Simulation summary

compound & symmetry & theory & result \\
\hline
RhPdZn4 & C2/m & r2SCAN & average Bader volume of Rh 17.2 Å3; average Bader volume of Pd 17.2 Å3; average Bader volume of Zn 12.0 Å3 \\
AgSeS & R3m & r2SCAN & average Bader volume of Ag 18.5 Å3; average Bader volume of Se 26.3 Å3; average Bader volume of S 24.0 Å3 \\
Ba6Nb2O11 & P1 & r2SCAN & average Bader volume of Ba 24.0 Å3; average Bader volume of Nb 9.7 Å3; average Bader volume of O 15.7 Å3 \\
ThRu2SiC & Cmcm & r2SCAN & average Bader volume of Th 19.9 Å3; average Bader volume of Ru 17.0 Å3; average Bader volume of Si 13.7 Å3; average Bader volume of C 11.4 Å3 \\
gallium tin telluride Ga$_{6}$SnTe$_{10}$ & C2 & r²SCAN+rVV10 & average Bader volume of Ga 17.1 Å3; average Bader volume of Sn 27.2 Å3; average Bader volume of Te 40.8 Å3 \\
La$_{3}$In$_{2}$Ga$_{2}$ intermetallic & C2/m & r2SCAN & average Bader volume of La 26.8 Å3; average Bader volume of In 35.8 Å3; average Bader volume of Ga 25.2 Å3 \\
Ba3Pb2ThO9 & P-3m1 & r2SCAN & average Bader volume of Ba 24.8 Å3; average Bader volume of Pb 13.2 Å3; average Bader volume of Th 17.0 Å3; average Bader volume of O 15.0 Å3 \\
sodium cerium oxide Na$_{6}$CeO$_{5}$ & I4mm & r2SCAN & average Bader volume of Na 8.9 Å3; average Bader volume of Ce 17.4 Å3; average Bader volume of O 19.7 Å3 \\
C$_{4}$H$_{6}$N$_{2}$O$_{4}$S & P$\bar{1}$ & r²SCAN+rVV10 & average Bader volume of C 8.9 Å3; average Bader volume of H 3.7 Å3; average Bader volume of O 16.5 Å3; average Bader volume of N 13.4 Å3; average Bader volume of S 3.7 Å3 \\
CoC$_{4}$N$_{2}$H$_{4}$Cl$_{2}$ & Cmmm & r²SCAN+rVV10 & average Bader volume of Co 9.9 Å3; average Bader volume of C 9.2 Å3; average Bader volume of N 12.2 Å3; average Bader volume of H 5.2 Å3; average Bader volume of Cl 27.4 Å3 \\
palladium platinum boride PdPt$_{3}$B$_{2}$ & Pm & r2SCAN & average Bader volume of Pd 15.0 Å3; average Bader volume of Pt 17.1 Å3; average Bader volume of B 5.9 Å3 \\
Nb$_{3}$Mo$_{13}$ intermetallic & Pm$\bar{3}$m & r2SCAN & average Bader volume of Nb 14.3 Å3; average Bader volume of Mo 16.4 Å3 \\
Y$_{2}$Sc$_{2}$Ge$_{2}$O & I4/mmm & r2SCAN & average Bader volume of Y 17.7 Å3; average Bader volume of Sc 11.0 Å3; average Bader volume of Ge 34.7 Å3; average Bader volume of O 12.2 Å3 \\
Tl3Np2VSe6 & C2/m & r²SCAN+rVV10 & average Bader volume of Tl 30.2 Å3; average Bader volume of Np 21.2 Å3; average Bader volume of V 12.7 Å3; average Bader volume of Se 31.1 Å3 \\
cesium calcium bromide CsCaBr$_{3}$ & I4/mcm & r²SCAN+rVV10 & average Bader volume of Cs 40.6 Å3; average Bader volume of Ca 13.3 Å3; average Bader volume of Br 41.8 Å3 \\
calcium iridium silver nitride Ca$_{2}$IrAgN & P4/mmm & r2SCAN & average Bader volume of Ca 13.4 Å3; average Bader volume of Ir 26.6 Å3; average Bader volume of Ag 30.7 Å3; average Bader volume of N 12.1 Å3 \\
C16H15NO & P1 & r²SCAN+rVV10 & average Bader volume of C 10.0 Å3; average Bader volume of H 6.6 Å3; average Bader volume of O 17.9 Å3; average Bader volume of N 12.0 Å3 \\
lanthanum iridium silicide LaIr$_{3}$Si$_{2}$ & Imma & r2SCAN & average Bader volume of La 19.4 Å3; average Bader volume of Ir 20.3 Å3; average Bader volume of Si 9.8 Å3 \\
Ti$_{8}$In$_{4}$CN$_{3}$ & P$\bar{3}$m1 & r2SCAN & average Bader volume of Ti 10.3 Å3; average Bader volume of In 25.0 Å3; average Bader volume of C 13.4 Å3; average Bader volume of N 12.0 Å3 \\
barium calcium nickel fluoride BaCaNiF$_{7}$ & P2$_{1}$/c & r²SCAN+U & average Bader volume of Ba 23.8 Å3; average Bader volume of Ca 11.5 Å3; average Bader volume of Ni 7.1 Å3; average Bader volume of F 13.8 Å3 \\
manganese tantalum sulfide MnTaS$_{4}$ & P2/m & r²SCAN+rVV10 & average Bader volume of Mn 9.5 Å3; average Bader volume of Ta 11.8 Å3; average Bader volume of S 24.2 Å3 \\
C$_{12}$H$_{11}$NO$_{3}$S$_{2}$ & P2$_{1}$ & r²SCAN+rVV10 & average Bader volume of C 9.7 Å3; average Bader volume of H 6.8 Å3; average Bader volume of O 15.0 Å3; average Bader volume of N 9.1 Å3; average Bader volume of S 29.4 Å3 \\
BaRhSbO$_{6}$ & P312 & r2SCAN & average Bader volume of Ba 26.0 Å3; average Bader volume of Rh 10.4 Å3; average Bader volume of Sb 9.3 Å3; average Bader volume of O 15.5 Å3 \\
lanthanum thulium sulfide LaTm$_{3}$S$_{6}$ & P2$_{1}$/m & r2SCAN & average Bader volume of La 20.4 Å3; average Bader volume of Tm 14.5 Å3; average Bader volume of S 28.1 Å3 \\